RhF(ads) → Rh(ads) + F(ads) on Si-covered Rh(111) (15.9 Si atoms/nm²), 1.01 nm² cell
functional: rev-vdW-DF2
transition-state Rh–F bond length for the bond being broken: 2.05 Å
abs(ν_imag) at the TS, rigid slab: 108 cm^-1
q_Bader(ads) at the TS: -1.34 e
E_ZPE(TS) − E_ZPE(IS): -0.01 eV

reaction Rh(CH3CH(CH2)CH3)F2* → Rh(CH3CH(CH2)CH3)F* + F* on Al/Rh-terminated RhAl(110)
functional: rev-vdW-DF2
remark: further bonds break past the saddle
transition-state Rh–F bond length for the bond being broken: 2.50 Å
abs(ν_imag) at the TS, rigid slab: 104 cm^-1
q_Bader(ads) at the TS: -1.60 e
E_ZPE(TS) − E_ZPE(IS): -0.04 eV